Calculated properties

According to PBEsol+DMFT, the (110) surface of FeCo5 [P4/mmm] (6.9 Å film) has a largest lasting moment of a d shell in the paramagnet of 2.598 μB and a largest instantaneous moment of a d shell of 2.803 μB.